First-principles data

[r2SCAN+rVV10//rev-vdW-DF2] the reaction Al(CH3)3* → Al(CH3)2* + CH3* on Al/Ni-terminated NiAl(110) precovered with 3.7 (Cp) per nm², 1.64 nm² cell (remark: the same calculation in rev-vdW-DF2 missed its lab check on clean surfaces' barriers; the barrier may be too high, as the path starts above the reactants' lowest state; the saddle has no imaginary mode on a rigid slab; the saddle is mainly another motion than the bond's breaking; it binds differently on the clean surface; the clean surface's cell may differ in width): change in apparent activation energy relative to the clean surface, both measured from the gas phase = 1.59 eV
[RPBE//rev-vdW-DF2] AlH2Br(ads) on Al3Ti(110) with Al termination (remark: the same calculation in rev-vdW-DF2 missed its lab check): adsorption energy (negative values indicate binding) = -1.46 eV, energy of formation from Al(s), HBr(g) and H2(g) = -1.67 eV
[r2SCAN+rVV10] MFM capacitor at V = 0 (film: Pca21 HfO2 (001), both electrodes: Pt (111)), 8 cation planes thick, fcc Pt strained to fit the film, abrupt single-domain model, polarization counted from cubic fluorite (remark: not checked against measurements): mean cation–anion relative polar displacement along the plane normal in the bulk = 0.29 Å
[r2SCAN+rVV10] monoclinic (P21/c) Hf0.5Zr0.5O2 with Sc on 6.25% of the cation sites and compensating vacancies on 1.56% of the O sites, clamped to the polar phase's (001) plane at +1% biaxial strain, in its own lowest orientation, one quasi-random Hf15Zr15Sc2O63 cell: average Bader charge per Sc atom = 2.12 e, average Bader charge per Hf atom = 2.72 e, average Bader charge per Zr atom = 2.68 e, average Bader charge per O atom = -1.35 e
[scalar-relativistic Hartree-Fock] isolated system of one neutral antimony atom and one neutral iridium atom, lowest electronic state found, head-on collision, by centre-of-mass energy (remark: not checked against measurements): minimum internuclear distance at a collision energy of 1000 eV = 0.758 Å, minimum internuclear distance at a collision energy of 3000 eV = 0.558 Å
[transition-state theory on RPBE//r2SCAN+rVV10] α-cristobalite SiO2(101) with 4.9 single silanols per nm², reaction O-Hf(OEt)3* → O-Hf(OH)(OEt)2* + CH2=CH2 (alkene elimination; following O-H* + Hf(OEt)4 → O-Hf(OEt)3* + EtOH; the grafted Hf is bonded to one O and one OH of the surface), 1.63 nm² cell (remark: not checked against measurements): log10[k(100 °C)/s⁻¹], starting from an intermediate = -12.2, log10[k(200 °C)/s⁻¹], starting from an intermediate = -6.9, log10[k(300 °C)/s⁻¹], starting from an intermediate = -3.4, log10[k(400 °C)/s⁻¹], starting from an intermediate = -0.9
[PBE0-D3(BJ)//ωB97X-D3(BJ)] gas-phase dissociation RuCp → Ru + Cp (remark: not checked against measurements; an atom's spin-orbit lowering may be too small): bond cleavage energy at 0 K = 3.08 eV
[ωB97M-V//ωB97X-D3(BJ)] gaseous ReBr, name: rhenium monobromide: Re 6s weight in the excess-electron MO of the relaxed anion = 77 %, Re 5d weight in the excess-electron MO of the relaxed anion = 15 %, weight of the relaxed anion's excess-electron orbital outside the span of the occupied free-atom shells = 4 %, root-mean-square orbital radius r_rms of the excess electron (relaxed anion) = 2.1 Å
[RPBE on r2SCAN geometries] Ta-site Pt in amorphous Ta4N5, mean over sites (remark: not checked against measurements; a learned potential made the glass; some hops don't start from their lowest state; some hops differ from the host atom's; sites were chosen for an easy hop of the host's atom): impurity–vacancy binding energy with a neighboring V_Ta (positive values mean attraction) = -0.29 eV
[ωB97M-V/SMD//B3LYP-D4 with no outer waters] [Au(NH3)(OH)](aq), linear, singlet: E(HOMO) = -9.484 eV, LUMO energy (may be a diffuse state) = 1.083 eV, implicit solvation energy = -91.9 kJ/mol, dipole moment = 10.53 D
[LC-ωPBE-D3(BJ)/SMD//B3LYP-D4] nucleophilic cleavage by F⁻ of the Si–N bond in the Si(NH2)3-NHSi(OH)3 cluster model of Si3N4 in aqueous media, 3 further explicit waters, etchant at 1 mol/L, associative path (remark: this method missed its lab check; in ωB97M-V/SMD it lies below a neighboring minimum, so is no barrier from that side): Gibbs free energy of the second transition state (H transfer) relative to the separated reactants at 25 °C = 43.4 kJ/mol, ΔG(TS4) vs. separated reactants (H transfer, 25 °C) = 33.8 kJ/mol
[PBEsol on r2SCAN+rVV10 geometries] Hf_Zr at the 180° domain wall on (100) in polar orthorhombic Hf0.5Zr0.5O2 (space group Pca2_1), with the tetragonal pattern reversed and the polar layers in register, cations ordered in planes that alternate along c, charge 0, defect at (0.5, 0, 0.5) of the non-polar parent's cell, one defect per 51 Å² of wall, wall moving with oxygen crossing the cation plane (remark: not checked against measurements): activation energy for the domain wall to step through the defect (easier direction) = 0.105 eV, barrier to the wall stepping through the defect in the less favorable direction = 0.124 eV, Ea for domain-wall motion past the defect (overall, easy direction) = 0.133 eV, overall DW propagation barrier across the defect site (harder direction) = 0.137 eV, total barrier to moving the same area of domain wall with no defect present = 0.116 eV
[B3LYP-D4/C-PCM with no outer waters] [Hf(C4H4O6)(H2O)6]2+ in water, square antiprismatic, singlet, ligand bound by 1 alcohol O and 1 carboxyl O, protonated at alcohol O and carboxyl O; ligand, in any protonation state: L-tartrate: O-H bond distance (most positive H) = 0.972 Å, zero-point energy (ZPE) = 640.1 kJ/mol, coordination number of the Hf center = 8
[ωB97M-V/SMD//B3LYP-D4] first intermediate species in the mechanism by which HF2⁻ splits the V–O linkage of VO(OH)2–OVO(OH)2 (a molecular cluster model of V2O5) in water, 3 further explicit waters, etchant at 1 mol/L, a path on which the metal first binds the new group; at this point: with the bond whole and a new group other than water on the metal: V–O(leaving group) Wiberg bond index = 0.86, IAO charge on the central V atom = 1.48 e, IAO charge on the leaving O = -0.81 e, Wiberg bond index of the newly formed V–F bond = 0.64
[RPBE//r2SCAN+rVV10] Cl-covered Mo(110) (5.4 Cl atoms per nm² on the terrace), etch step *MoO2Cl + *Cl → MoO2Cl2(g) (the Mo is an adatom, and takes Cl from the terrace), 1.12 nm² cell (remark: not checked against measurements): barrier height measured from the initial state of the reaction path = 0.14 eV, Ea,rev (from the adsorbed products) = 0.19 eV, overall energy barrier, desorption included (largest energy rise from any state to any later state) = 2.25 eV
[PBEsol + a Boltzmann size-effect model] L12 Rh3Ti, averaged over orientations, single crystal with fully diffuse surfaces (remark: not checked against measurements; its bulk resistivity comes from a calculation that missed its lab check): electrical resistivity as a 5 nm thin film at 295 K = 18.3 micro-ohm cm, electrical resistivity as a 10 nm thin film at 295 K = 14.8 micro-ohm cm, electrical resistivity as a 20 nm thin film at 295 K = 12.9 micro-ohm cm, electrical resistivity as a 50 nm thin film at 295 K = 11.8 micro-ohm cm
[r2SCAN + transition-state theory] interstitial H in amorphous In-Ga oxide (In:Ga = 2:1), 180-atom sample no. 3 (remark: a learned potential made the glass; not checked against measurements): H/D isotope effect on diffusivity (DH/DD) at 100 °C = 2.0, H/D isotope effect on diffusivity (DH/DD) at 200 °C = 1.7, H/D isotope effect on diffusivity (DH/DD) at 300 °C = 1.6, H/D isotope effect on diffusivity (DH/DD) at 400 °C = 1.6
[r2SCAN on r2SCAN+rVV10 geometries] freestanding (100)-oriented tetragonal Hf0.5Zr0.5O2 (P42/nmc) thin film with a thickness of 8 cation layers, indexed on a 3.6 × 3.6 × 5.2 Å cell, Hf and Zr in alternate planes, in-plane lattice relaxed, with areas as cut, bare (remark: not checked against measurements): energy of the uncleaved crystal above the bulk monoclinic phase (space group P21/c) = 113.7 meV per cation
[HSE06-D3//r2SCAN+rVV10] SiMe3Cl adsorbed on amorphous Si2N2O with 1.7 NH2, 3.4 OH and 3.4 NH per nm², coverage 0.85 per nm², intact (remark: not checked against measurements; one small patch, and a learned potential made the glass; the surface is metastable, as it has a lower form): E_ads (negative for stable adsorption) = -0.68 eV
[r2SCAN-D4//ωB97X-D3(BJ)] gas-phase dissociation ZrCp(NH2)3 → ZrCp(NH2)2 + NH2 (remark: not checked against measurements): bond cleavage energy at 0 K = 3.86 eV
[GGA-PBEsol] Rb2Au3Tl (space group Pmma), r2SCAN structure, axes a < b < c: ballistic conductance per unit area across the (111) plane = 0.0935 ×10¹⁵ S/m²
[r2SCAN ΔSCF on r2SCAN+rVV10 geometries] hydroxylated m-HfO2(-111) with terminal and bridging OH coverages of 2.3 and 2.3 nm⁻², surface O atom (bonded to H and Hf, and to Zr of the adsorbate; level with the adsorbate-free surface's top heavy atom) beside intact adsorbed Zr(NMe2)4, coverage 0.76 per nm² (remark: its lab check passed, but had no case like this; at best metastable, as a reacted form is lower): O 1s core ionization energy (relative to the vacuum level of the surface with no adsorbate, calibrated using one experimental peak) = 536.88 eV, XPS chemical shift of O 1s from the substrate component = 1.67 eV, initial-state O 1s chemical shift referenced to the substrate signal = 0.82 eV, core-hole screening contribution to the O 1s BE shift relative to the substrate signal = 0.85 eV
[HSE06 on r2SCAN geometries] non-crystalline InGaZnO4 formed by cooling at 270 kelvin per picosecond, O atom (bonded to 3 In and 1 Zn at 2.00 to 2.20 Å), defect-free, quenched sample 3 (remark: such values missed their lab check; a learned potential made the glass): ¹⁷O C_Q = 3.54 MHz
[ωB97M-V/SMD//B3LYP-D4] aqueous oxidation of the Ge-Ge bond of Ge(GeH3)(SiH3)(OH)-GeH3 (a cluster model of SiGe) by HO2⁻, 3 further explicit waters, etchant at 1 mol/L, one-step oxidation (remark: this method missed its lab check): electronic energy change on forming the reactant complex from the isolated reactants = -47.9 kJ/mol, electronic energy of the transition state relative to the separated reactants (2 Ge-O bonds form, Ge-Ge breaks, O-O breaks and H transfer) = 24.1 kJ/mol, electronic energy of the exit-channel complex relative to the separated-reactant asymptote = -407.5 kJ/mol
[ωB97M-V//PBE0-D3(BJ)] gaseous NiCl2(OMe2): spin-state splitting EBS-singlet − E_triplet = 61.1 kJ/mol
[HSE06 on r2SCAN geometries] cadmium telluride (space group F-43m, No. 216), intrinsic stacking fault (ISF) on (111), repeated every 53 Å (remark: a shift away from the gap comes only from the repetition): calculated decrease in band gap = -0.004 eV, ΔE_VBM (E_VBM minus that of the perfect crystal) = 0.002 eV, conduction band offset relative to the perfect crystal (positive upward) = 0.007 eV
[r2SCAN+rVV10] (In, La)-codoped w-AlN with In on 12.5% and La on 12.5% of cation sites, stress-free, one quasi-random Al36In6La6N48 cell: N effective coordination number = 3.5, mean bond length around N = 1.936 Å
[scalar-relativistic Hartree-Fock] isolated system of one neutral palladium atom and one neutral indium atom, lowest electronic state found, head-on collision, by centre-of-mass energy (remark: not checked against measurements): minimum internuclear distance at a collision energy of 1000 eV = 0.710 Å, minimum internuclear distance at a collision energy of 3000 eV = 0.512 Å
[transition-state theory on rev-vdW-DF2//r2SCAN+rVV10 (no better than guessing on published processes)] H-Si(100) (2×1, singly terminated dimer atoms) relative to a-SiO2 at a surface OH coverage of 4.1 nm⁻², initial uptake of Si2H6 with no inhibitor, precursor at 10 Pa (remark: this method missed its lab check on sticking probabilities; first steps on ideal surfaces, not a film's selectivity; one patch of a glass that a learned potential made; the slab has a lower form; this approach missed its lab check on selectivity): log10 of the uptake rate on H-terminated Si normalized to that on SiO2 at 400 °C = -4.7, log10 of the uptake rate on H-terminated Si normalized to that on SiO2 at 500 °C = -3.9, log10 of the uptake rate on H-terminated Si normalized to that on SiO2 at 600 °C = -3.4
[HSE06 on r2SCAN geometries] amorphous InGaZnO_x (In/Ga/Zn molar ratio 3/1/1), O atom (neighbours In at 2.15 Å (which has 5 O), In at 2.25 Å (6 O), In at 2.27 Å (6 O), In at 2.52 Å (6 O); 2.76 Å from the defect) at interstitial H (charge -1; as H on metal; nearest metals Zn at 1.7 Å, In at 1.9 Å, In at 3.0 Å, In at 3.3 Å and Ga at 3.4 Å) (remark: such values missed their lab check; a learned potential made the glass; usually not the lowest form at this charge): ¹⁷O C_Q = 3.47 MHz, ηQ = 0.31
[RPBE on rescaled PBEsol geometries] tantalum(320) surface (space group Im-3m, No. 229), unreconstructed, vicinal to (110) (remark: not checked against measurements): specific surface energy = 2.3 J/m^2; vs measured: Ta (bcc, Im-3m): mean surface energy = 2.9 J/m² (best value, extrapolated to 0 K)
[HSE06 on r2SCAN+rVV10 geometries] wurtzite GaN with 8.33% Sc on the cation sublattice, (0001) film at +3% biaxial strain, one quasi-random Ga44Sc4N48 cell, lowest unconstrained path found for polarization reversal in 48 formula units (remark: not checked against measurements): energy barrier to polarisation reversal, ΔEb = 89.3 meV per formula unit